| Crystal | Case | Theory | Remark | gas-phase electronic component of the free-energy barrier at 25 °C [kJ mol⁻¹] | Implicit-solvent correction to the activation free energy at 25 °C [kJ mol⁻¹] | ΔZPE term of the free-energy barrier ΔG‡ at 25 °C [kJ mol⁻¹] | Finite-temperature enthalpy correction to the Gibbs free energy barrier (without ZPVE) at 25 °C [kJ mol⁻¹] | Contribution of the entropy of activation to ΔG‡ at 25 °C (−TΔS‡) [kJ mol⁻¹] |
|---|---|---|---|---|---|---|---|---|
| Si(OH)3–GeH3 + H2O (aqueous Si–Ge cleavage, SiGe cluster model) | 3 further explicit waters, in pure water, associative path | ωB97M-V/SMD//B3LYP-D4 | this method missed its lab check; ωB97M-V's barriers for Ge and SiGe are far above those from measured etch rates | 28.9 | -4.8 | 8.6 | -4.2 | 51.1 |